DFT results

Crystal, Space group, Method, Remark, Result
Rh₂TeSeBr₂, Cm, r2SCAN+rVV10, -, average Bader charge of Rh 0.26 e; average Bader charge of Te 0.38 e; average Bader charge of Se -0.11 e; average Bader charge of Br -0.39 e
Cs₃TbEr₂S₆, C2/m, r2SCAN+rVV10, 4f levels left out, calculated lowest direct bandgap 2.73 eV
Ca₃Gd₂Sb₃O₁₄, C2/m, r²SCAN, -, Gd local moment 6.80 μB
Sc₃RhAl₃Sn₂, P6̄2m, r²SCAN, -, mean Sc Bader volume 12.2 Å³; mean Rh Bader volume 33.9 Å³; mean Al Bader volume 11.2 Å³; mean Sn Bader volume 35.4 Å³